* MgZn6O7 [R3m], neutral H interstitial, 42-atom cell, from the pure elements: DFT (PBEsol) ΔEf 1.17 eV
* VCrMnSi [F-43m, no. 216], neutral vanadium vacancy defect (Va_{V}), 32-atom cell, from the pure elements: PET-OMat-S (machine-learned potential) ΔEf 2.31 eV